DFT results

## Pt$_{3}$Cd in Pm-3m, -0.8% biaxial strain in the (001) plane
PET-MAD-S 1.6 (machine-learned potential) results
ΔE vs. the undeformed cell: 1.098 meV atom⁻¹
avg. in-plane stress (+ = tension): -1.405 GPa

## CsBH$_{4}$ in F-43m
WC results
volume per atom: 16 Å³ per atom

## α-CF4 in C2/c, at 4 GPa
HSE06+D3 results
remark: without LO-TO splitting
maximum zone-center phonon frequency (no LO-TO splitting): 1356 cm-1

## CuIrS$_{2}$ in P2$_{1}$/m
N12 results
remark: doubtful
formation energy: -0.2 eV/atom